Simulation summary

| crystal | symmetry | system | observed | theory | result |
|---|---|---|---|---|---|
| monoclinic nickel platinum sulfide Ni2PtS6 | C2/m, no. 12 | - | - | r²SCAN+rVV10 | per-axis rms displacement of Ni atoms from equilibrium at 298 K 0.079 angstrom; per-axis rms displacement of Pt atoms from equilibrium at 298 K 0.074 angstrom; per-axis rms displacement of S atoms from equilibrium at 298 K 0.087 angstrom |
| tetragonal In2SeS2 | I41md, no. 109 | valence-band holes | - | HSE06+SOC | Seebeck coefficient α for a doping density of 1e+18/cm³ at 900 K 782 uV/K; Seebeck coefficient α for a doping density of 1e+19/cm³ at 900 K 584 uV/K; Seebeck coefficient α for a doping density of 1e+20/cm³ at 900 K 386 uV/K; Seebeck coefficient α for a doping density of 1e+21/cm³ at 900 K 196 uV/K |
| alpha-Al2O3 | R-3c, no. 167 | - | static permittivity = 9.9 (ceramic, 99% alumina) | r2SCAN | static dielectric constant κ 10 |
| rhombohedral strontium bismuth oxide SrBiO3 | R3, no. 146 | for T = 300 K | - | r2SCAN | force from third-order IFCs as % of that from second-order IFCs at classical thermal displacements 16; percentage of the inverse lifetime of heat-carrying phonons due to four-phonon collisions 8; percentage of lattice thermal conductivity from wave-like tunnelling 18 |
| orthorhombic iron aluminum oxide FeAlO3 | Pna21, no. 33 | - | - | r²SCAN+U | per-axis rms displacement of Fe atoms from equilibrium at 298 K 0.064 angstrom; per-axis rms displacement of Al atoms from equilibrium at 298 K 0.061 angstrom; per-axis rms displacement of O atoms from equilibrium at 298 K 0.069 angstrom |
| alpha-Hf2O(PO4)2 | - | for T = 600 K | - | r2SCAN | median v_g (heat carriers, lowest-κ direction) 1.6 km/s; median relaxation time of heat-carrying phonons along the lowest-κ direction 8.0 ps |
| MoBr3 | P63/mcm | at 300 K | - | r²SCAN+U+rVV10 | median mean free path (MFP) of heat-conducting phonons 16 nm; median group velocity of heat-carrying phonons 2.2 km/s; median lifetime of heat-carrying phonons 6.7 ps |
| 1:2 ordered perovskite Ba3CaTa2O9 | - | - | - | r2SCAN | energy above hull (E_hull) 0.0 meV/atom; crystal binding energy relative to isolated atoms 6.66 eV per atom; crystal density 7.21 g cm⁻³; SOC-corrected formation energy -3.343 eV per atom |